{"formula": "half-Heusler BiNiDy", "case": "electron carriers", "xc": "DFT-HSE06", "maximum power factor per unit relaxation time (PF/τ) at room temperature [×10¹⁰ W/(m K² s)]": 21, "maximum power factor per unit relaxation time (PF/τ) at 600 K [×10¹⁰ W/(m K² s)]": 51, "maximum power factor per unit relaxation time (PF/τ) at 900 K [×10¹⁰ W/(m K² s)]": 86}
{"formula": "Ga2Ca3As4", "sg": "Pnnm, no. 58", "case": "holes", "xc": "r2SCAN with spin–orbit coupling", "remark": "The undoped crystal's own electrons and holes change the coefficient by 10 μV/K or more up to 10¹⁸ per cm³ at 600 K and up to 10¹⁹ at 900 K, and the second set's often at heavier doping and lower temperature too. Those values, of which some even have their sign reversed, hang on the gap, and on giving electrons and holes the same relaxation time. r2SCAN usually makes a gap too narrow. HSE06 gives these bands a gap of 0.77 eV", "(PF/τ)_max (300 K, abs(S) ≥ 100 μV/K) [×10¹⁰ W/(m K² s)]": 3.2, "(PF/τ)_max (600 K, abs(S) ≥ 100 μV/K) [×10¹⁰ W/(m K² s)]": 10, "(PF/τ)_max (900 K, abs(S) ≥ 100 μV/K) [×10¹⁰ W/(m K² s)]": 22}